DFT results

Ca2SnS4 (Pbam), neutral S vacancy (next to 4 Ca and 1 Sn), 28-atom cell by DD-PBE0 -> theoretical widest band gap in the vicinity of the Fermi level 1.141 eV, theoretical energy gap between occupied and unoccupied states 1.141 eV [expt.: undoped Ca2SnS4 (orthorhombic): band gap 2.32 eV]
tetragonal Cu2HgI4 (P-42m), Al_Hg, 1 in 4 by DFT (r2SCAN) -> substitutional energy -0.11 eV
(110) tetragonal Ba2SrZn surface (P4mm), 11.4 Å film by DFT (r2SCAN) -> electronic density of states near the Fermi level (within about 0.2 eV) 1.243 states/eV per atom
trigonal Sn2AgAu3In2Bi2 (P3m1) by r2SCAN+D3(BJ)-ATM -> E_form 0.01 eV per atom